When AgAlC4N2P2 (No. 35) is calculated with PBEsol, the E_f is 0.73 eV atom⁻¹.
We ran HSE06 on AgMoZn2 (No. 123) (remark: doubtful: it includes the strain energy of another functional's geometry) and found that its E_f is 0.06 eV atom⁻¹.
When Ge3SiW8 (No. 89) is calculated with HSE06, the E_f is 0.24 eV atom⁻¹.
When SrMgCd2Zn2 (P-3m1) is calculated with r2SCAN, the E_f is -0.22 eV atom⁻¹.